TiCuSn (P63mc) | r2SCAN meta-GGA | E_f -0.24 eV atom⁻¹